Simulation summary

hexagonal AuSb in P63/mmc, #194 by DFT-LDA => formation energy -0.1 eV/atom
tetragonal Ir2LaB2N in I4/mmm, #139 by SevenNet-0 (machine-learned potential) => formation energy -0.9 eV/atom
triclinic ZnGeO3 (zinc metagermanate) in P-1, #2 by HSE => formation energy -1.6 eV/atom
trigonal ScZnCsF6 in P312, #149 by SevenNet-l3i5 (machine-learned potential) => formation energy -3.2 eV/atom
K2TaNbO6 in Imm2 by r²SCAN => formation energy -2.8 eV/atom
trigonal NbHf3C2Si2 in P3m1, #156 by r2SCAN+rVV10 => formation energy -0.8 eV/atom
hexagonal AlAuTi in P-6m2, #187 by GGA-PBEsol => formation energy -0.5 eV/atom
trigonal SnCuSb in P3m1, #156 by r²SCAN => formation energy 0.1 eV/atom
FeIn in P6/mmm by SCAN+rVV10 => formation energy 0.0 eV/atom
orthorhombic ordered Sc0.5In0.5N in Pmm2, #25 by r²SCAN => formation energy -1.0 eV/atom
tetragonal LuSi2NbO8 in I-4m2, #119 by GGA-PBEsol => formation energy -3.0 eV/atom
monoclinic BiGa3Se4Te2 in Cm, #8 by DFT-LDA => formation energy -0.3 eV/atom
tetragonal La2CaGeO in P4/mmm, #123 by r²SCAN => formation energy -1.6 eV/atom
trigonal Zn7CdS5Se3 in P3m1, #156 by r²SCAN => formation energy -0.9 eV/atom
orthorhombic PdPt2Si in Fmmm, #69 by MACE-MPA-0 (machine-learned potential) => formation energy -0.5 eV/atom
orthorhombic NbCrC2 in Pmm2, #25 by MS-PBEl => formation energy 0.1 eV/atom